Calculated properties

compound; symmetry; system; theory; remark; heat of formation [eV/atom]
Ni2Cu; I4_1/amd; -; DFT (r2SCAN); -; 0.06
MnFeHfSi2; I-4m2; -; SevenNet-l3i5 (machine-learned potential); -; -0.61
AgSCO3F3; R-3; -; r2SCAN+D3(BJ); -; -1.34
B4AsP3; P-43m; -; MACE-MPA-0 (machine-learned potential); -; -0.31
La2GaTe; R-3m; -; DFT-PBEsol; -; -0.99
VTeI; P21/m; sheet, 1 layer; rSCAN; doubtful: it includes the strain energy of another functional's geometry; -0.70
Fe8Ni; I4/mmm; -; DFT (r2SCAN); -; -0.05
Ti3MoCo2Ge3; Amm2; -; SevenNet-0 (machine-learned potential); -; -0.62
Hf4NbC2N3; Cm; -; DFT-PBEsol; -; -1.46
ordered ZrPtTeS0.5Se2.5; Pm; -; hybrid DFT (HSE06); doubtful: it includes the strain energy of another functional's geometry; -0.94
La3PSe2; Immm; -; DFT (r2SCAN); -; -2.18
Ca2Mg3Ag; P6_3/mmc; -; hybrid DFT (HSE06); doubtful: it includes the strain energy of another functional's geometry; -0.17
Mg3Hf2TiPd6; Cmmm; -; DFT (r2SCAN); -; -0.68
Sr3Sn2O7; Cmcm; -; r2SCAN+D3(BJ); -; -2.64
Cu2ZrSTe2; C2/m; -; r2SCAN+SOC; doubtful: it includes the strain energy of another functional's geometry; -0.76
Ni4CuAl5; P4/mmm; -; optB88-vdW; doubtful: it includes the strain energy of another functional's geometry; -0.54
Li5AgV2S6Se2; Cm; -; DFT (LDA); -; -0.98
ordered Sn0.0625Ge0.875Si0.0625; P3m1; -; DFT (r2SCAN); -; 0.04
Si4CSnGe2; Cm; -; hybrid DFT (HSE06); -; 0.37
Hf3Zr3B3N2; Cm; -; DFT (r2SCAN); -; -1.11
TiRuO3; P2_1/m; -; DFT-PBEsol; -; -1.89
MnB4; Pnnm; -; hybrid DFT (HSE06); -; -0.01
Ba2CrO3F; P4/nmm; -; r2SCAN+rVV10; doubtful: it includes the strain energy of another functional's geometry; -3.10
Hf2Nb2CN2; Imm2; -; PET-MAD-S 1.6 (machine-learned potential); -; -1.24